Computed values

crystal & system & functional & remark & C_Q(¹⁷O) [MHz] \\
\hline
a-InGaZnO₄ model prepared by cooling at 270 K/ps & O atom (bonded to 3 In and 1 Zn; 3.40 Å from the defect) at interstitial H (charge -1; as H on metal; nearest metals In at 1.8 Å, Zn at 2.0 Å, Zn at 2.5 Å, Ga at 3.2 Å and Zn at 3.2 Å) & HSE06 on r2SCAN geometries & such values missed their lab check; a learned potential made the glass; usually not the lowest form at this charge; includes a lasting rearrangement of the glass & 3.02 \\